formula; symmetry; method; atomic volume [Å3/atom]
tetragonal Zn8Cu; I4/mmm; r2SCAN meta-GGA; 13.8
triclinic C9H12N4O; P-1; r2SCAN+rVV10; 8.5
Hf4GaSi; P4/mcc; r2SCAN meta-GGA; 19.1
orthorhombic FeCl2F; Pnna; r2SCAN+U; 19.5
tetragonal Pt4HfLa2Ge3; P-4m2; r2SCAN meta-GGA; 20.2
CaTi2Ir3; P4/mmm; r2SCAN meta-GGA; 16.5
tetragonal Zn4AuNi2; I4/mmm; r2SCAN meta-GGA; 14.3
MnRuRhSn; F-43m; r2SCAN meta-GGA; 15.2